Computed values

Within GGA-PBEsol, a 2D form of Pd2Pt2TeSe3S4 is found to have an energy of mixing from PdPtSe2S2 and PdPtTe2S2 as such sheets of -1.906 meV/atom.

Within GGA-PBE, a 2D form of PdPtTeSeS2 (remark: doubtful: it includes the strain energy of another functional's geometry) is found to have an energy of mixing from PdPtSe2S2 and PdPtTe2S2 as such sheets of -0.625 meV/atom.